formula & symmetry & case & functional & remark & result \\
\hline
monoclinic InGaZnO4 & P2/m, no. 10 & Al–O complex (Al_Zn–O_i), row-ordered Ga/Zn, charge state -1, C1 symmetry & HSE06 at r²SCAN's lattice & further local modes may be missing & average distance between the defect Al and its 2 neighbouring O atoms in a supercell of 84 lattice sites sampled at a single k-point 1.771 angstrom \\
gaseous GaH & - & name: gallium monohydride & ωB97M-V without VV10//ωB97X-D3(BJ) & - & molecular dipole moment 0.55 D \\
antiparallel bilayer of WSe2 with its upper layer shifted 1/6 of the cell's long diagonal from AbA AcA stacking & - & sites lettered from the bottom, anions in capitals, AbA BaB is at 1/3 & r²SCAN+rVV10 & not checked against measurements & ΔE_tot w.r.t. AbA BaB stacking 46.40 meV per unit cell; interlayer spacing d (between the facing atomic planes) 3.606 angstrom \\
C2H2 adsorbed on bare α-Al2O3(0001) & - & coverage 0.73 per nm², intact & rev-vdW-DF2//r²SCAN+rVV10 & - & adsorption energy (negative if bound) -0.97 eV \\
Si4O5N2 layer on the (001) surface of silicon & - & Si atom (bonded to 2 O at 1.62 to 1.64 Å, 1 N at 1.72 Å and 1 Si at 2.32 Å; 0.9 Å into the amorphous Si4O5N2 from the interface) in a stack & r²SCAN ΔSCF on HSE06 geometries & atoms' shifts narrowly missed their lab check; one small model of the interface; the frozen core made Si's shifts 12% too large in test molecules; includes this model's interface dipole & Si 2p core-level shift with respect to the mean binding energy in the silicon interior 1.99 eV \\
free-standing HfO2 slab (parent phase: monoclinic P21/c, orientation: (100), cation layers: 6) & - & +3% equibiaxial strain, adsorbate-free & HSE06 on r²SCAN+rVV10 geometries & this method missed its lab check; the k-mesh can miss a band edge & ionisation energy from the bulk band edge (mean of both faces) 8.67 eV \\
solid In(C11H24N3)3 (C11H24N3 has SMILES CCN(CC)C(=NC(C)C)[N-]C(C)C) & - & crystalline molecular solid, C2/c symmetry, primitive-cell Z = 2 & r²SCAN+rVV10//rev-vdW-DF2 & the same calculation in rev-vdW-DF2 missed its lab check on differences between like compounds & E_sub (no ZPE or thermal corrections) 171.8 kJ/mol; molar enthalpy of sublimation at T = 298 K, taken as the electronic sublimation energy minus 2RT 166.8 kJ/mol \\
non-crystalline In-Zn oxide of metal composition In:Zn = 1:5 & - & In atom (bonded to 5 O; to 6 O without the defect; 2.63 Å from the defect) at an O vacancy (charge 0; the missing O was bonded to 3 In and 2 Zn; nearest metals In at 1.5 Å, Zn at 2.2 Å, Zn at 2.3 Å, In at 2.6 Å and In at 2.6 Å) & r²SCAN & not checked against measurements; a learned potential made the glass; with the core hole its sign may differ & ΔEB(In 1s, initial state) with respect to the pristine-film In average -0.42 eV; initial-state In 1s core-level binding energy shift relative to the same atom in the defect-free structure 0.34 eV \\
hexagonal MgAu2Ga & P6_3/mmc, no. 194 & (10-10) surface orientation, in-plane transport direction orthogonal to [-12-10], no grain boundaries, purely diffuse surface scattering & r²SCAN + a Boltzmann size-effect model & not checked against measurements; its bulk resistivity comes from a calculation that missed its lab check & thin-film resistivity at 295 K and 5 nm thickness 42.7 micro-ohm cm; thin-film resistivity at 295 K and 10 nm thickness 32.4 micro-ohm cm; thin-film resistivity at 295 K and 20 nm thickness 26.2 micro-ohm cm \\
otherwise clean Si(001)-2×1, with one Ge atom in the nearest like top site that isn't bonded to the site & - & reaction PH2* → PH* + H* (decomposition of an adsorbed fragment; the group's H moves to a surface Si atom that is two bonds from its site, and its P atom bonds to a surface Ge atom that is two bonds from its site) at the two atoms of one dimer (Si-PH2 and Si-H), 2.36 nm² cell & rev-vdW-DF2//r²SCAN+rVV10 & r2SCAN+rVV10 missed its lab check on barriers; a bare dimer is flat rather than buckled in some state; a spin crossing wasn't calculated & activation energy 0.98 eV \\
α-cristobalite SiO2(101) with 4.9 single silanols per nm² & - & C atom (in C6H17N3Sn; bonded to 2 H and N) of the adsorbed product of the step O-Sn(NMe2)3* + H → O-Sn(NMe2)2(NMeCH2)* + H2 (earlier: Sn(NMe2)4 binds at O-H and loses NMe2 as HNMe2), coverage 0.61 per nm² & PBEsol ΔSCF on r²SCAN+rVV10 geometries & its lab check passed, but had no case like this; the product may have lower forms; about the mean of a spin-split line & C 1s core-electron binding energy (CEBE) from the adsorbate-free substrate's vacuum level on a scale anchored to one measured line 290.39 eV \\
gas-phase ligand exchange Ir(EtCp)(chd) + AlCl3 → Ir(chd)Cl + Al(EtCp)Cl2 & - & chd: 1,3-cyclohexadiene & transition-state theory with Eckart tunneling on PW6B95-D3(BJ)//ωB97X-D3(BJ) & not checked against measurements; in ωB97M-V at 300 °C it's limited by the products' separation, so only an upper bound & log10 rate constant (cm3 molecule-1 s-1, 100 °C, high-P limit) -27.8; log10 rate constant (cm3 molecule-1 s-1, 200 °C, high-P limit) -23.7; log10 rate constant (cm3 molecule-1 s-1, 300 °C, high-P limit) -20.9; log10 rate constant (cm3 molecule-1 s-1, 400 °C, high-P limit) -19.0 \\